Simulation summary

Within transition-state theory on optB88-vdW//r2SCAN+rVV10 (no better than guessing on published processes), the initial uptake of MoCl5 after the inhibitor 1-hexene (100 Pa; a layer with a one-molecule gap in each cell wherever it stays) on bare W(110) versus amorphous Si3N4 with 4.3 NH2 and 4.3 NH per nm² (at 10 Pa precursor) (remark: r2SCAN+rVV10 missed its lab check on sticking probabilities; first steps on ideal surfaces, not a film's selectivity; one patch of a glass that a learned potential made; the limits are for a further step that takes 1 s or no time; the slab has a lower form; this approach missed its lab check on selectivity; uptake on Si3N4 may be too high; uptake on W(110) is rough) is found to have a lower bound on log10(r_uptake on W(110) / r_uptake on Si3N4) at 550 °C of -2.5 and an upper limit of log10 of the uptake rate on W(110) over that on Si3N4 at 550 °C of 0.4.